First-principles data

- Bi2Te2S (space group R-3m): AMSET without the carriers' screening of phonons (r2SCAN's bands fitted to HSE06's, with spin-orbit coupling) S (AMSET, p = 10¹⁹ cm⁻³, T = 600 K) 355 uV/K, Fröhlich scattering rate for holes in the pristine material at 600 K 111.1 per ps, fraction of hole scattering due to polar phonons in the pure crystal at 600 K 75 %
- orthorhombic Rb$_{2}$PbO$_{3}$ (space group #36): DFT (r2SCAN) lattice thermal conductivity along the most conductive direction at 300 K (BTE, r2SCAN) 1.67 W/(m·K), r2SCAN isotope effect P = (κ$_{pure}$ − κ$_{nat}$)/κ$_{nat}$ on the lattice thermal conductivity at 300 K 0.18 %
- CaNbO3 (space group Pnma), (110) surface: DFT (r2SCAN) surface energy σ 1.37 J/m²
- tetragonal Zr$_{4}$Ru (space group #87), (210) slab: DFT (r2SCAN) surface energy σ 1.78 J/m²
- trigonal Mg$_{2}$ZnAs$_{2}$ (space group #156), element: Mg: r2SCAN+rVV10, harmonic lowest Γ-point optical phonon frequency (r2SCAN, negative if imaginary) 96 cm⁻¹, r2SCAN wavenumber of the highest optical mode at Γ excluding the non-analytical term 310 cm⁻¹, r2SCAN frequency of the softest cell-doubling mode (imaginary shown as negative) 48 cm⁻¹, phonon ω$_{min}$ (r2SCAN, negative if imaginary, else 0) 0 cm⁻¹, upper limit of the r2SCAN phonon spectrum 327 cm⁻¹, avg. phonon freq. (DFT, r2SCAN) 171 cm⁻¹
- rhombohedral AgBiTe$_{2}$ (space group #166): DFT (r2SCAN) (remark: only rough, in a semimetal) intermediate-to-maximum principal plasma frequency ratio 0.94
- Zr5Ge3 (space group P63/mcm): DFT (r2SCAN) hyperbolic bandwidth 0.00 eV, chroma C* 3, L* colour parameter 76, a* 3, CIE 1976 colour parameter b* 0.0, minimum plasma energy over polarizations 2.37 eV
- cubic Ag$_{2}$O, gap: own, wavelength: 365, period: 100, width: 30, height: 150: r2SCAN, with independent particles film refractive index at 365 nm 3.55, k (film, λ = 365 nm) 1.47
- Pd4NdAs2 (space group P42/mnm): DFT (r2SCAN) mean interband contribution to Im ε between 800 and 2500 nm 36.7, volume-normalized absorption cross-section of a small spherical particle in water, averaged over λ = 700–1350 nm 5.6 μm² per μm³, volume-normalized absorption cross-section of a small spherical particle in water, averaged over λ = 400–700 nm 21.9 μm² per μm³
- Sc2Os5B4 (space group Pbam): DFT (r2SCAN) formation enthalpy -0.53 eV atom⁻¹
- orthorhombic Nd$_{2}$Zn$_{2}$Ga$_{3}$ (space group #63): r2SCAN with the coupling to phonons linear specific heat coefficient at the r2SCAN level 7.47 mJ/(mol K²)
- triclinic Li$_{3}$Nb$_{4}$O$_{12}$ (space group #1): DFT (r2SCAN) calculated density 4.51 g cm⁻³, energy relative to competing phases 87 meV atom⁻¹, atomization energy per atom 6.06 eV atom⁻¹
- monoclinic Zr$_{4}$GeSb$_{7}$ (space group #6), (10$\bar{1}$) slab: DFT (r2SCAN) surface energy σ 0.85 J/m²
- tetragonal Li$_{2}$SrSnTe$_{4}$ (space group #121): PBEsol, with the gap widened to HSE06's high-frequency dielectric constant with the band gap corrected to the HSE06 value 6.8, static dielectric constant with the band gap corrected to the HSE06 value 13.3
- hexagonal CaGa$_{9}$ZrO$_{15}$(BO$_{3}$) (space group #176): DFT (r2SCAN) phononic thermal conductivity κ$_{ph}$ parallel to the crystallographic a axis at 300 K from the BTE at the r2SCAN level 2.59 W/(m·K), b-axis κ$_{l}$ at T = 300 K obtained by solving the BTE with the r²SCAN functional 2.59 W/(m·K), κ$_{L}$ along c at 300 K (r2SCAN-BTE) 3.69 W/(m·K), mean free path above which phonons carry half of the heat at 300 K (Boltzmann transport, r²SCAN) 32.1 nm, average lattice thermal conductivity κ$_{L}$ at 300 K without isotope scattering (Boltzmann transport equation, r2SCAN) 3.00 W/(m·K), 4-phonon to total scattering rate ratio for heat-carrying modes (phonon BTE, r2SCAN, 300 K) 6.5 %
- tetragonal Pd$_{6}$SnBi$_{2}$ (space group #107): the RPA on formation and cohesion (on r2SCAN's orbitals) (remark: from white Sn) compound formation energy from RPA total energies -0.42 eV atom⁻¹
- tetragonal Y$_{2}$SiTe (space group #141): r2SCAN+rVV10 shear modulus G 43 GPa, Young's modulus 106 GPa
- triclinic Li$_{5}$Cr$_{2}$V$_{3}$O$_{10}$ (space group #2): r2SCAN+U Λ$_{50}$ (r2SCAN+U phonon BTE, 300 K) 37.4 nm, four-phonon scattering fraction for heat-carrying modes at 300 K from the Boltzmann transport equation with r2SCAN+U 5.4 %
- BiScO4 (space group P2/c): DFT (r2SCAN) ε$_{s}$ 17.7
- hexagonal Sc$_{2}$Co$_{3}$Si (space group #194): DFT (r2SCAN) RMS Fermi velocity v$_{F}$,rms 1.84 10⁵ m/s, plasma frequency along the a axis 1.59 eV, intraband plasma frequency for b-axis polarisation 1.59 eV, c-axis plasma frequency 2.94 eV
- tetragonal SiS$_{2}$: DFT (r2SCAN) lattice thermal conductivity along the most conductive direction at 300 K (BTE, r2SCAN) 16.54 W/(m·K)
- monoclinic PbZrO$_{4}$ (space group #13), temperature: 300, grain: 20: DFT (r2SCAN) lattice thermal conductivity along the most conductive direction at 300 K (BTE, r2SCAN) 10.65 W/(m·K), average lattice thermal conductivity κ$_{L}$ at 300 K without isotope scattering (Boltzmann transport equation, r2SCAN) 9.13 W/(m·K), 4-phonon to total scattering rate ratio for heat-carrying modes (phonon BTE, r2SCAN, 300 K) 3.5 %, mean free path above which phonons carry half of the heat at 300 K (Boltzmann transport, r²SCAN) 48.4 nm, phononic thermal conductivity κ$_{ph}$ parallel to the crystallographic a axis at 300 K from the BTE at the r2SCAN level 9.93 W/(m·K), b-axis κ$_{l}$ at T = 300 K obtained by solving the BTE with the r²SCAN functional 6.97 W/(m·K)
- tetragonal SrMgCl$_{4}$ (space group #88): DFT (r2SCAN) phononic thermal conductivity κ$_{ph}$ parallel to the crystallographic a axis at 300 K from the BTE at the r2SCAN level 1.25 W/(m·K), b-axis κ$_{l}$ at T = 300 K obtained by solving the BTE with the r²SCAN functional 1.25 W/(m·K), κ$_{L}$ along c at 300 K (r2SCAN-BTE) 1.12 W/(m·K), mean free path above which phonons carry half of the heat at 300 K (Boltzmann transport, r²SCAN) 10.3 nm, average lattice thermal conductivity κ$_{L}$ at 300 K without isotope scattering (Boltzmann transport equation, r2SCAN) 1.22 W/(m·K), 4-phonon to total scattering rate ratio for heat-carrying modes (phonon BTE, r2SCAN, 300 K) 12.5 %
- tetragonal Ca$_{5}$Au$_{3}$ (space group #140): DFT (r2SCAN) shear modulus G 16 GPa, Young's modulus 42 GPa